We ran RPBE on a regular Si-O bond near the interface of SiO2 on Si0.5Ge0.5(001) strained to Si (0.6 Å into the Si0.5Ge0.5 from interface 1, total charge 0, reaction: Si-O + H2 → Si-H + H-O) (remark: one path at one site in one model; the reactants have a lower arrangement; not checked against measurements) and found that its EIS − E(site⁰) − E(H2, gas) is 0.58 eV.

We ran HSE06 on a regular Ge-Ge bond near the interface of nitrided GeO2 on Ge(001) (1.1 Å into the Ge from interface 2, total charge 0, reaction: Ge-Ge + H2 → Ge-H + H-Ge) (remark: one path at one site in one model; not checked against measurements) and found that its EIS − E(site⁰) − E(H2, gas) is 0.32 eV, its energy of the transition state with respect to the neutral site plus free H2 is 2.98 eV and its final-state energy on the reaction path, measured from the unreacted neutral site and isolated H2 is 1.15 eV.

When V_O near the SiO2/4H-SiC interface, polar (0001) and (000-1) faces (0.9 Å into the amorphous SiO2 from interface 1, the Si face, (0001), of 4H-SiC against SiO2, total charge 0, reaction: Si-Si + H2 → Si-H + H-Si) is calculated with HSE06 (remark: one path at one site in one model; may include a change elsewhere in the stack; not checked against measurements), the EIS − E(site⁰) − E(H2, gas) is 0.89 eV, the energy of the transition state with respect to the neutral site plus free H2 is 2.36 eV and the final-state energy on the reaction path, measured from the unreacted neutral site and isolated H2 is -0.10 eV.

When a regular Si-O bond near the interface of HfO2/SiO2 on Si0.75Ge0.25(001) strained to Si (0.5 Å into the amorphous SiO2 from interface 1, the upper (001) face of Si0.75Ge0.25 against SiO2, total charge 0, reaction: Si-O + H2 → Si-H + H-O) is calculated with r2SCAN (remark: one path at one site in one model; may include a change elsewhere in the stack; the reactants have a lower arrangement; not checked against measurements), the EIS − E(site⁰) − E(H2, gas) is 0.09 eV.

When an O vacancy near the interface of amorphous HfO2 on amorphous InGaZnO4 (0.5 Å into the amorphous InGaZnO4 from interface 2, total charge 0, reaction: the O vacancy + H2 → 2 H on its cations) is calculated with HSE06 (remark: one path at one site in one model; the H2 is bound to the site; the reactants have a lower arrangement; not checked against measurements), the EIS − E(site⁰) − E(H2, gas) is 1.29 eV.

We ran r²SCAN+rVV10 on oxygen vacancy near the a-Al2O3/a-InGa3Zn2O8 interface (1.3 Å into the amorphous Al2O3 from interface 2, total charge 0, reaction: the O vacancy + H2 → 2 H on its cations) (remark: one path at one site in one model; not checked against measurements) and found that its EIS − E(site⁰) − E(H2, gas) is 0.92 eV, its energy of the transition state with respect to the neutral site plus free H2 is 1.12 eV and its final-state energy on the reaction path, measured from the unreacted neutral site and isolated H2 is -0.43 eV.

When a regular Si-N bond near the interface of Si3N4 on Si(001) (0.5 Å into the Si from interface 1, total charge 0, reaction: Si-N + H2 → Si-H + H-N) is calculated with RPBE (remark: one path at one site in one model; not checked against measurements), the EIS − E(site⁰) − E(H2, gas) is 0.54 eV, the energy of the transition state with respect to the neutral site plus free H2 is 1.96 eV and the final-state energy on the reaction path, measured from the unreacted neutral site and isolated H2 is 0.62 eV.

We ran RPBE on a pristine In–O bond near the a-Al2O3/bixbyite In2O3(001) interface (0.3 Å into the amorphous Al2O3 from interface 1, total charge 0, reaction: In-O + H2 → In-H + H-O) (remark: one path at one site in one model; the bonds that change differ from those named; not checked against measurements) and found that its EIS − E(site⁰) − E(H2, gas) is 1.49 eV and its energy of the transition state with respect to the neutral site plus free H2 is 1.68 eV.

When a regular Al-O bond near the interface of Al2O3 on Ge(001) (0.9 Å into the amorphous Al2O3 from interface 1, the upper (001) face of Ge against Al2O3, total charge 0, reaction: Al-O + H2 → Al-H + H-O) is calculated with r²SCAN+rVV10 (remark: one path at one site in one model; not checked against measurements), the EIS − E(site⁰) − E(H2, gas) is -0.07 eV and the energy of the transition state with respect to the neutral site plus free H2 is 2.23 eV.

We ran HISS on a regular Zn-O bond near the interface of amorphous Al2O3 on amorphous InGaZn4O7 (0.1 Å into the amorphous InGaZn4O7 from interface 2, total charge 0, reaction: Zn-O + H2 → Zn-H + H-O) (remark: one path at one site in one model; not checked against measurements) and found that its EIS − E(site⁰) − E(H2, gas) is 0.70 eV, its energy of the transition state with respect to the neutral site plus free H2 is 1.70 eV and its final-state energy on the reaction path, measured from the unreacted neutral site and isolated H2 is 0.48 eV.

When oxygen vacancy near the a-SiO2/a-InGaZnO4 interface (2.2 Å into the amorphous InGaZnO4 from interface 1, total charge 0, reaction: the O vacancy + H2 → 2 H on its cations) is calculated with r2SCAN (remark: one path at one site in one model; may include a change elsewhere in the stack; not checked against measurements), the EIS − E(site⁰) − E(H2, gas) is 0.37 eV, the energy of the transition state with respect to the neutral site plus free H2 is 1.04 eV and the final-state energy on the reaction path, measured from the unreacted neutral site and isolated H2 is 0.31 eV.

We ran HISS on oxygen vacancy near the a-HfO2/a-Al2O3 interface (0.1 Å into the amorphous Al2O3 from interface 1, total charge 0, reaction: the O vacancy + H2 → 2 H on its cations) (remark: one path at one site in one model; not checked against measurements) and found that its EIS − E(site⁰) − E(H2, gas) is -0.28 eV and its final-state energy on the reaction path, measured from the unreacted neutral site and isolated H2 is -1.67 eV.

When oxygen vacancy near the a-HfO2/a-SiO2 interface (0.3 Å into the amorphous HfO2 from interface 1, total charge 0, reaction: the O vacancy + H2 → 2 H on its cations) is calculated with HSE06 (remark: one path at one site in one model; the H2 is bound to the site; the reactants have a lower arrangement; not checked against measurements), the EIS − E(site⁰) − E(H2, gas) is 0.64 eV.

We ran r2SCAN on oxygen vacancy near the a-HfO2/a-InGaZn4O7 interface (6.6 Å into the amorphous InGaZn4O7 from interface 2, total charge 0, reaction: the O vacancy + H2 → 2 H on its cations) (remark: one path at one site in one model; not checked against measurements) and found that its EIS − E(site⁰) − E(H2, gas) is 0.84 eV, its energy of the transition state with respect to the neutral site plus free H2 is 1.64 eV and its final-state energy on the reaction path, measured from the unreacted neutral site and isolated H2 is 0.34 eV.

When an O vacancy near the interface of amorphous Al2O3 on ZnO(11-20) (0.5 Å into the ZnO from interface 1, total charge 0, reaction: the O vacancy + H2 → 2 H on its cations) is calculated with r2SCAN (remark: one path at one site in one model; the H2 is bound to the site; not checked against measurements), the EIS − E(site⁰) − E(H2, gas) is 0.58 eV, the energy of the transition state with respect to the neutral site plus free H2 is 1.29 eV and the final-state energy on the reaction path, measured from the unreacted neutral site and isolated H2 is -0.11 eV.

When a regular Al-O bond near the interface of amorphous Al2O3 on amorphous InGaZnO4 (0.3 Å into the amorphous InGaZnO4 from interface 1, total charge 0, reaction: among the atoms of Al-O + H2, a step that breaks In-O, Zn-O, Zn-O and H-H and forms Zn-O, Zn-H, Zn-O and O-H) is calculated with HISS (remark: one path at one site in one model; not checked against measurements), the EIS − E(site⁰) − E(H2, gas) is 0.38 eV and the final-state energy on the reaction path, measured from the unreacted neutral site and isolated H2 is 1.29 eV.

We ran r²SCAN+rVV10 on regular Ga-O bond near the a-Al2O3/a-In3GaZn2O8 interface (0.4 Å into the amorphous Al2O3 from interface 1, total charge 0, reaction: Ga-O + H2 → Ga-H + H-O) (remark: one path at one site in one model; not checked against measurements) and found that its EIS − E(site⁰) − E(H2, gas) is 0.16 eV, its energy of the transition state with respect to the neutral site plus free H2 is 1.59 eV and its final-state energy on the reaction path, measured from the unreacted neutral site and isolated H2 is 1.42 eV.

When a regular Si-O bond near the interface of orthorhombic Hf0.5Zr0.5O2(100) on amorphous SiO2 (0.6 Å into the amorphous SiO2 from interface 1, total charge 0, reaction: Si-O + H2 → Si-H + H-O) is calculated with HSE06 (remark: one path at one site in one model; may include a change elsewhere in the stack; not checked against measurements), the EIS − E(site⁰) − E(H2, gas) is -0.02 eV, the energy of the transition state with respect to the neutral site plus free H2 is 2.72 eV and the final-state energy on the reaction path, measured from the unreacted neutral site and isolated H2 is 2.05 eV.

When a regular Si-O bond near the interface of Al2O3 on Si(001) (0.0 Å into the Si from interface 1, the upper (001) face of Si against Al2O3, total charge 0, reaction: Si-O + H2 → Si-H + H-O) is calculated with r2SCAN (remark: one path at one site in one model; not checked against measurements), the EIS − E(site⁰) − E(H2, gas) is 0.13 eV, the energy of the transition state with respect to the neutral site plus free H2 is 2.50 eV and the final-state energy on the reaction path, measured from the unreacted neutral site and isolated H2 is 1.98 eV.

We ran r²SCAN+rVV10 on regular Si–Si pair bond in the near-interface region of Si4O5N2 on Si(001) (1.0 Å into the Si from interface 1, total charge 0, reaction: Si-Si + H2 → Si-H + H-Si) (remark: one path at one site in one model; not checked against measurements) and found that its EIS − E(site⁰) − E(H2, gas) is -0.13 eV, its energy of the transition state with respect to the neutral site plus free H2 is 1.99 eV and its final-state energy on the reaction path, measured from the unreacted neutral site and isolated H2 is 0.35 eV.

We ran r²SCAN+rVV10 on an O vacancy near an interface of the HfO2/SiO2/Si(110) stack (0.5 Å into the amorphous SiO2 from interface 1, the upper (110) face of Si against SiO2, total charge 0, reaction: Si-Si + H2 → Si-H + H-Si) (remark: one path at one site in one model; not checked against measurements) and found that its EIS − E(site⁰) − E(H2, gas) is 0.72 eV, its energy of the transition state with respect to the neutral site plus free H2 is 1.89 eV and its final-state energy on the reaction path, measured from the unreacted neutral site and isolated H2 is 0.01 eV.

When an interface-adjacent O vacancy in the Al2O3/In0.5Ga0.5As(001) heterostructure with a cation-terminated In0.5Ga0.5As surface (0.1 Å into the In0.5Ga0.5As from interface 1, the upper cation-terminated (001) face of In0.5Ga0.5As against Al2O3, total charge 0, reaction: the O vacancy + H2 → 2 H on its cations) is calculated with r2SCAN (remark: one path at one site in one model; an end point may not be fully relaxed; not checked against measurements), the EIS − E(site⁰) − E(H2, gas) is 0.01 eV and the energy of the transition state with respect to the neutral site plus free H2 is 1.99 eV.

We ran HISS on an oxygen vacancy near the a-Al2O3/β-Ga2O3(-201) interface (0.7 Å into the amorphous Al2O3 from interface 2, total charge 0, reaction: the O vacancy + H2 → 2 H on its cations) (remark: one path at one site in one model; not checked against measurements) and found that its EIS − E(site⁰) − E(H2, gas) is 1.67 eV, its energy of the transition state with respect to the neutral site plus free H2 is 2.00 eV and its final-state energy on the reaction path, measured from the unreacted neutral site and isolated H2 is -0.26 eV.

When an O vacancy near the interface of Al2O3 on GaN(0001) (1.1 Å into the amorphous Al2O3 from interface 1, the Ga face, (0001), of GaN against Al2O3, total charge 0, reaction: the O vacancy + H2 → 2 H on its cations) is calculated with HISS (remark: one path at one site in one model; not checked against measurements), the EIS − E(site⁰) − E(H2, gas) is 0.79 eV, the energy of the transition state with respect to the neutral site plus free H2 is 1.22 eV and the final-state energy on the reaction path, measured from the unreacted neutral site and isolated H2 is -0.99 eV.

We ran HSE06 on oxygen vacancy near the a-HfO2/a-In3GaZn2O8 interface (1.4 Å into the amorphous HfO2 from interface 2, total charge 0, reaction: the O vacancy + H2 → 2 H on its cations) (remark: one path at one site in one model; not checked against measurements) and found that its EIS − E(site⁰) − E(H2, gas) is 0.99 eV, its energy of the transition state with respect to the neutral site plus free H2 is 1.19 eV and its final-state energy on the reaction path, measured from the unreacted neutral site and isolated H2 is -0.11 eV.

We ran r2SCAN on a regular Hf-O bond near the interface of HfO2 on Si(001) (1.7 Å into the amorphous HfO2 from interface 1, the upper (001) face of Si against HfO2, total charge 0, reaction: among the atoms of Hf-O + H2, a step that breaks Si-O and H-H and forms Si-H, O-Hf and O-H) (remark: one path at one site in one model; an end point may not be fully relaxed; the path dips below its start; not checked against measurements) and found that its EIS − E(site⁰) − E(H2, gas) is 0.29 eV.

We ran r²SCAN+rVV10 on oxygen vacancy near the a-ZrO2/a-SiO2 interface (0.3 Å into the amorphous ZrO2 from interface 1, total charge 0, reaction: the O vacancy + H2 → 2 H on its cations) (remark: one path at one site in one model; the H2 is bound to the site; may include a change elsewhere in the stack; the reactants have a lower arrangement; not checked against measurements) and found that its EIS − E(site⁰) − E(H2, gas) is 0.35 eV.

We ran HISS on regular Hf-O bond near the a-HfO2/a-InGa3Zn2O8 interface (1.6 Å into the amorphous HfO2 from interface 2, total charge 0, reaction: Hf-O + H2 → Hf-H + H-O) (remark: one path at one site in one model; not checked against measurements) and found that its EIS − E(site⁰) − E(H2, gas) is 0.67 eV, its energy of the transition state with respect to the neutral site plus free H2 is 1.60 eV and its final-state energy on the reaction path, measured from the unreacted neutral site and isolated H2 is 1.20 eV.

We ran HISS on oxygen vacancy near the a-HfO2/a-In2O3 interface (1.0 Å into the amorphous HfO2 from interface 1, total charge 0, reaction: the O vacancy + H2 → 2 H on its cations) (remark: one path at one site in one model; an end point may not be fully relaxed; may include a change elsewhere in the stack; the path dips below its start; not checked against measurements) and found that its EIS − E(site⁰) − E(H2, gas) is 0.73 eV.

We ran RPBE on regular Si-O bond near the a-La2O3/a-SiO2 interface (2.7 Å into the amorphous SiO2 from interface 1, total charge 0, reaction: Si-O + H2 → Si-H + H-O) (remark: one path at one site in one model; may include a change elsewhere in the stack; not checked against measurements) and found that its EIS − E(site⁰) − E(H2, gas) is 0.82 eV, its energy of the transition state with respect to the neutral site plus free H2 is 2.58 eV and its final-state energy on the reaction path, measured from the unreacted neutral site and isolated H2 is 0.87 eV.

When a regular Si-O bond near the interface of SiO2 on Si0.75Ge0.25(001) strained to Si (0.8 Å into the amorphous SiO2 from interface 1, total charge 0, reaction: Si-O + H2 → Si-H + H-O) is calculated with HISS (remark: one path at one site in one model; not checked against measurements), the EIS − E(site⁰) − E(H2, gas) is 0.01 eV, the energy of the transition state with respect to the neutral site plus free H2 is 3.16 eV and the final-state energy on the reaction path, measured from the unreacted neutral site and isolated H2 is 2.37 eV.

We ran r²SCAN+rVV10 on an O vacancy near the interface of amorphous SiO2 on one-layer MoS2 (2.5 Å into the amorphous SiO2 from interface 1, total charge 0, reaction: Si-Si + H2 → Si-H + H-Si) (remark: one path at one site in one model; not checked against measurements) and found that its EIS − E(site⁰) − E(H2, gas) is -0.13 eV, its energy of the transition state with respect to the neutral site plus free H2 is 1.75 eV and its final-state energy on the reaction path, measured from the unreacted neutral site and isolated H2 is -1.70 eV.